DFT results

Formula & Case & Functional & Remark & Spin-up minus spin-down s-electron count in the atomic PAW sphere [electrons] & p-orbital spin population in the atom's PAW sphere [electrons] & Local d spin magnetization in the PAW sphere [electrons] \\
\hline
a-InGaZnO$_4$ (cooling rate 3 K/ps) & Ga atom (neighbours O at 1.80, 1.82, 1.84 and 1.93 Å; nearest metal In at 2.98 Å; 2.61 Å from the defect) at interstitial H (charge 0; as H on metal; nearest metals Zn at 1.8 Å, Ga at 2.1 Å, Ga at 2.4 Å, Ga at 2.6 Å and Ga at 3.3 Å) & HSE06 on r2SCAN geometries & a learned potential made the glass; the structure isn't a minimum in HSE06; this form is never the stable one in HSE06 & -0.001 & -0.002 & 0.000 \\